Formula; Space group; Method; Energy of mixing from Cu3AsS4 and Ag3AsS4 in the I-42m structure [meV/atom]
CuAg5As2S8; C2; PBEsol; 1.523